Simulation summary

InCu2LaO4(010) slab (C2/m), film 9.1 angstroms in thickness | DFT-LDA | E_vac − E_CBM: 3.3 eV